Computed values

Q: What does optB86b-vdW give for ordered Ga<sub>0.5</sub>Al<sub>0.5</sub>N in P3m1 (ordered P3m1 structure with 12% unlike-atom pairs) (remark: doubtful: it includes the strain energy of another functional's geometry)?
A: The relative energy vs. the P3m1 ordering with 25% heteroatomic pairs is -0.791 meV per atom.

Q: What does SevenNet-l3i5 (machine-learned potential) give for ordered Sn<sub>0.5</sub>Si<sub>0.5</sub>C in P3m1 (ordered P3m1 structure with 38% unlike-atom pairs)?
A: The relative energy vs. the P3m1 ordering with 25% heteroatomic pairs is 5.470 meV per atom.